DFT results

crystal & space group & case & theory & remark & result \\
\hline
C13H10N4S5 & C2 & - & r2SCAN+D3(BJ) & - & hole mass (harmonic mean over directions) 1.086 m_e \\
SiPd$_2$ & I4/mmm, #139 & [100]–[001] shear strain: +1.12% & DFT-r2SCAN & - & mean distance to the nearest neighbour 2.495 Å; shortest distance from Pd to its first shell of neighbours 2.495 Å; longest distance from Pd to its first shell of neighbours 2.953 Å \\
Co$_6$Fe$_3$Al$_2$In & Immm, #71 & ε_[100] = -2.25%, uniaxial & GAM & - & density of states within about 0.4 eV of the Fermi level 0.558 states/eV per atom; spin polarisation near the Fermi level -32.49 %; largest spin moment on one atom 2.913 μB \\
ordered ZnS0.25Se0.25Te0.5 & P-4m2 & - & Stillinger-Weber (force field) & - & lowest optical phonon at the zone centre (negative if imaginary) 66.22 cm⁻¹ \\
Lu$_6$Te$_2$S & C2/m, #12 & - & DFT-r2SCAN & - & volume 28 Å³/atom \\
TaPd & P4/nmm, #129 & - & rSCAN & - & density of states within about 0.2 eV of the Fermi level 0.519 states/eV per atom; mean Fermi velocity 4.686 10⁵ m/s \\
bismuth oxyiodide (BiOI) & - & sheet & DFT-r2SCAN & - & hole mass (harmonic mean over directions) 0.492 m_e \\
CsIBr$_6$ & P$\bar{1}$, #2 & starting from the P1 structure & DFT-r2SCAN & - & volume 40 Å³/atom \\
B$_7$NP$_6$ & I$\bar{4}$m2, #119 & (001) in-plane biaxial strain of +1.5% & DFT-r2SCAN & - & strain normal to the (001) plane -0.645 % \\
trinickel aluminide (Ni$_3$Al) & Cmmm, #65 & - & DFT (LDA) & - & volume 11 Å³/atom \\
TiRu$_5$Al$_4$ & P4/mmm, #123 & - & LAK & doubtful: it includes the strain energy of another functional's geometry & formation energy -0.8 eV/atom \\
MgAg2ZrSe4 & I-4 & +3.6% biaxial strain in the (001) plane & CHGNet 0.3.0+D3(BJ) (machine-learned potential) & - & volume 27 Å³/atom \\